Simulation summary

* Mg6SSe2Te3 (space group Pm): LDA hole conductivity effective mass (directional harmonic mean) 0.668 m0
* CaInGeH (space group P3m1): r²SCAN hole conductivity effective mass (directional harmonic mean) 0.670 m0
* Tl2PtBr5Cl (space group I4mm): WC (remark: doubtful) hole conductivity effective mass (directional harmonic mean) 0.972 m0
* ordered LiGaSe1.5Te0.5 (space group C2): LDA hole conductivity effective mass (directional harmonic mean) 0.392 m0
* KNaLiP (space group R3m): LDA (remark: doubtful: the gap is so narrow that the bands may be inverted) hole conductivity effective mass (directional harmonic mean) 0.719 m0
* Rb3AuBr2 (space group I4/mmm): MS1 hole conductivity effective mass (directional harmonic mean) 1.492 m0
* MgBiS2Br (space group C2/m): r²SCAN hole conductivity effective mass (directional harmonic mean) 1.442 m0
* Pb2F2ClBr (space group P4mm): r²SCAN (remark: doubtful) hole conductivity effective mass (directional harmonic mean) 1.237 m0
* MgAu2GeS4 (space group I-4): r²SCAN hole conductivity effective mass (directional harmonic mean) 0.474 m0, ω_max(Γ) of the simulation cell 367.7 cm^-1
* RaSnCl6 (space group R-3): r²SCAN hole conductivity effective mass (directional harmonic mean) 2.067 m0, ω_max(Γ) of the simulation cell 310.5 cm^-1
* BaSn3O4 (space group P-62c): r2SCAN+D3(BJ)-ATM hole conductivity effective mass (directional harmonic mean) 0.845 m0
* GaAlNP (space group Pmc21): SCAN+rVV10 hole conductivity effective mass (directional harmonic mean) 0.475 m0
* LiN3 (lithium azide) (space group R-3m): LDA (remark: doubtful) hole conductivity effective mass (directional harmonic mean) 1.889 m0
* Ca2PbSnO6 (space group P21/c): GGA-PBEsol (remark: doubtful) hole conductivity effective mass (directional harmonic mean) 2.681 m0
* Sr3PbS4 (space group P4/mmm): GGA-PBEsol hole conductivity effective mass (directional harmonic mean) 0.219 m0, G_Hill 32.73 GPa, E_VRH 81.90 GPa, stiffness matrix element C11 98.30 GPa, stiffness matrix element C12 48.41 GPa
* SnGeSeTe (space group R3m): LDA (remark: doubtful: the gap is so narrow that the bands may be inverted) hole conductivity effective mass (directional harmonic mean) 0.166 m0
* Pb3ZnS4 (space group P4/mmm): TASK hole conductivity effective mass (directional harmonic mean) 0.198 m0
* MgGe2S2Se (space group Immm): mBEEF hole conductivity effective mass (directional harmonic mean) 0.162 m0
* Al6P5As (space group C222): r²SCAN hole conductivity effective mass (directional harmonic mean) 0.347 m0
* SrSnSeO6 (space group P312): GGA-PBEsol (remark: doubtful) hole conductivity effective mass (directional harmonic mean) 4.413 m0
* SnC2N2O2 (space group P-1): rVV10 hole conductivity effective mass (directional harmonic mean) 1.216 m0, G_Hill 11.99 GPa, E_VRH 30.27 GPa, Poisson's ratio (Voigt–Reuss–Hill average) 0.263
* LiBa2AgP2 (space group P-6m2): r²SCAN hole conductivity effective mass (directional harmonic mean) 0.190 m0
* ordered Cd0.2Mg0.4Zn0.4S0.4Te0.6 (space group Cm): GGA-PBEsol (remark: doubtful) hole conductivity effective mass (directional harmonic mean) 0.305 m0
* Na2BeGeSe2S2 (space group C2): HLE17 hole conductivity effective mass (directional harmonic mean) 0.762 m0